- reduced-density amorphous InGaZnO₄ (ρ = 4.75 g cm⁻³), Zn atom (bonded to 3 O; to 4 O without the defect; 2.28 Å from the defect) at an O vacancy (charge +2; the missing O was bonded to 1 In and 3 Zn; nearest metals In at 2.0 Å, Zn at 2.0 Å, Zn at 2.3 Å, Zn at 3.1 Å and Zn at 3.2 Å): LAK on r2SCAN geometries (remark: such values missed their lab check; a learned potential made the glass) QCC C_Q for Zn-67 44.9 MHz